At the AM05 level, MgY₂Ag (space group P4mm) shows a DOS near EF (about ±0.2 eV) of 1.253 states/eV per atom and an average vF of 2.452 10⁵ m/s. According to DFT-HSE06, Sb₂AlNAs₂ (space group P3m1) has a DOS near EF (about ±0.2 eV) of 0.340 states/eV per atom. At the DFT-r2SCAN level, AlB2-type niobium diboride (space group P6/mmm) ((10-10)-plane biaxial strain: +1.6%) shows a DOS near EF (about ±0.2 eV) of 0.345 states/eV per atom, an average vF of 8.286 10⁵ m/s, a total energy per atom referenced to zero strain of 9.165 meV atom⁻¹ and a mean in-plane normal stress in the tension-positive convention of 9.704 GPa. According to WC, L12 Pt₃Sn has a DOS near EF (about ±0.2 eV) of 0.310 states/eV per atom and an average vF of 3.021 10⁵ m/s.